With HSE06 with spin–orbit coupling, we obtain for Al0.5Ga0.5As0.8125P0.1875/AlAs on GaAs(001) an electron barrier from the first layer into the second of -0.170 eV, a hole barrier from the first layer into the second of 0.230 eV, a calculated first layer's gap of 1.911 eV and a calculated second layer's gap of 1.971 eV.